Calculated properties

When a surface Ru atom (bonded to O and 9 Ru, and to N of the adsorbate; 1.0 Å below the adsorbate-free surface's top heavy atom) beside intact adsorbed SiH2(NEt2)2 on Ru(0001) surface with a 1/4 ML p(2×2) oxygen adlayer in hcp hollow sites (adsorption density 0.57 nm⁻²) is calculated with RPBE ΔSCF on r²SCAN+rVV10 geometries (remark: its lab check passed, but had no case like this; partly dissociated, with a bond stretched by over 18%; at best metastable, as a reacted form is lower; a bond of the surface opens), the Ru 3d5/2 core-level binding energy (CLBE, Fermi-level reference, aligned to one measured peak) is 280.14 eV and the XPS chemical shift of Ru 3d5/2 from the substrate component is 0.14 eV.